Calculated properties

When B1 CeAs is calculated with r2SCAN+rVV10, the barycentre of the filled part of the Ce 4f band referenced to the Fermi energy is -0.25 eV.
We ran r2SCAN + SOC on Sr2CrZrO6 in I4/m and found that its m_orb(Cr) for M ∥ [1 0.92 0] is -0.042 μ_B.
We ran r2SCAN+rVV10 on Hg2PaCl5 in I4/mmm and found that its visible light transmission (VLT) through a 10 nm film is 89 %.
We ran HSE06 + SOC on p-type carriers in 8H-SiC and found that its peak thermoelectric power factor per relaxation time at 600 K is 34 ×10¹⁰ W/(m K² s) and its peak thermoelectric power factor per relaxation time at 900 K is 60 ×10¹⁰ W/(m K² s).
When MgZr2Pt2 in P4/mbm is calculated with r²SCAN, the V_zz at the Pt nucleus is 26.9 ×10²¹ V/m² and the electric field gradient asymmetry η at the platinum nucleus is 0.14.
We ran r2SCAN+rVV10 with HSE06 band edges on P42/nmc Nb4O5(201) on P63/mmc TlInS2(0001) (remark: this method failed a lab check: a barrier's change between two metals on one substrate) and found that its barrier height Φ_Bn is -0.21 eV.
We ran r2SCAN + SOC on KMo(SO4)2 in P-3 and found that its m_orb(Mo) for M ∥ c is -0.063 μ_B and its Mo orbital moment for magnetization along the a axis is -0.070 μ_B.
We ran r²SCAN on Ba3AgAl in P21/m and found that its ρλ figure of merit along the worst transport axis is 88.8 ×10⁻¹⁶ Ω m².
We ran r2SCAN + SOC on KMnF3 in Pnma and found that its MCA constant is 0.0001 MJ/m³ and its anisotropy energy E_ani is 0.0001 meV per magnetic atom.
When Cu on Mg's site in MgSeO4 in Pnma (in equilibrium with the phases into which the crystal would decompose) is calculated with r2SCAN with HSE06 band edges (remark: further charges may be stable), the formation energy with the Fermi level at midgap is 0.24 eV.
We ran HSE on Co on Al's site in amorphous AlN (mean over sites) (remark: this method failed its lab check in oxides; a learned potential made the glass) and found that its acceptor ionization energy (0/-) is 1.22 eV and its trap depth E_c − E_t (0/-) is 2.30 eV.
We ran r²SCAN on amorphous Fe73B13Si7Zr7 (remark: a learned potential made the glass; the density missed its lab check) and found that its modulus of elasticity is 138.618 GPa, its mean coordination by solid-angle shells is 12.180 and its mean bond length by solid-angle shells is 2.558 Å.